Computed values

Within ωB97M-V/SMD//B3LYP-D4 with no outer waters, the aqueous half-reaction [MoO2F4]²⁻ + H⁺ + e⁻ ⇌ [MoOF4(OH)]²⁻ (remark: this method missed its lab check; the method's mean absolute error on like measurements is 0.49 V) is found to have an E°_red (vs. SHE) of 0.36 V.
the aqueous half-reaction [RuF(OH)3(H2O)2] + e⁻ ⇌ [RuF(OH)3(H2O)2]⁻ was studied in PBE0-D3(BJ)/SMD//B3LYP-D4 with no outer waters and a literature proton hydration energy (remark: the same calculation in ωB97M-V/SMD missed its lab check; the method's mean absolute error on like measurements is 0.38 V), where its E°_red (vs. SHE) equals -0.30 V.